Ag8AuZn2 in C2/m / DFT (r2SCAN) / mean Bader basin volume (Ag): 17.1 Å³ / mean Bader basin volume (Au): 20.3 Å³ / mean Bader basin volume (Zn): 13.4 Å³
Sr2Pt4Al3Ge in P-4m2 / DFT (r2SCAN) / mean Bader basin volume (Sr): 17.5 Å³ / mean Bader basin volume (Pt): 30.4 Å³ / mean Bader basin volume (Al): 7.6 Å³ / mean Bader basin volume (Ge): 17.2 Å³
Mg3SiO4F2 in Pnma / DFT (r2SCAN) / mean Bader basin volume (Mg): 4.6 Å³ / mean Bader basin volume (Si): 2.8 Å³ / mean Bader basin volume (O): 15.1 Å³ / mean Bader basin volume (F): 14.1 Å³
BiPtGaO6 in P-31c / DFT (r2SCAN) / mean Bader basin volume (Bi): 13.9 Å³ / mean Bader basin volume (Pt): 12.0 Å³ / mean Bader basin volume (Ga): 6.8 Å³ / mean Bader basin volume (O): 11.8 Å³
Cs2GaH3P4O14 in P21/c / DFT (r2SCAN) / mean Bader basin volume (Cs): 37.4 Å³ / mean Bader basin volume (Ga): 6.7 Å³ / mean Bader basin volume (H): 1.2 Å³ / mean Bader basin volume (P): 2.8 Å³ / mean Bader basin volume (O): 16.8 Å³
Ba2SrCa6 in C2/m / DFT (r2SCAN) / mean Bader basin volume (Ba): 47.6 Å³ / mean Bader basin volume (Sr): 43.7 Å³ / mean Bader basin volume (Ca): 48.3 Å³
Ba2Ir3As4 in Fmmm / DFT (r2SCAN) / mean Bader basin volume (Ba): 26.4 Å³ / mean Bader basin volume (Ir): 20.3 Å³ / mean Bader basin volume (As): 24.8 Å³
thallium(I) hexanitrocobaltate(III) in Fm-3 / r2SCAN+U / mean Bader basin volume (Tl): 28.2 Å³ / mean Bader basin volume (Co): 7.9 Å³ / mean Bader basin volume (N): 6.8 Å³ / mean Bader basin volume (O): 14.5 Å³
MnHf4N5 in I4/m / DFT (r2SCAN) / mean Bader basin volume (Mn): 9.5 Å³ / mean Bader basin volume (Hf): 10.9 Å³ / mean Bader basin volume (N): 12.3 Å³
NiRh4Ir in Cmc21 / DFT (r2SCAN) / mean Bader basin volume (Ni): 10.2 Å³ / mean Bader basin volume (Rh): 13.8 Å³ / mean Bader basin volume (Ir): 15.3 Å³
Zr6TiZn5 in Cmmm / DFT (r2SCAN) / mean Bader basin volume (Zr): 17.7 Å³ / mean Bader basin volume (Ti): 16.4 Å³ / mean Bader basin volume (Zn): 20.6 Å³
Hf3NbC2As2 in P3m1 / DFT (r2SCAN) / mean Bader basin volume (Hf): 12.4 Å³ / mean Bader basin volume (Nb): 13.0 Å³ / mean Bader basin volume (C): 14.2 Å³ / mean Bader basin volume (As): 22.2 Å³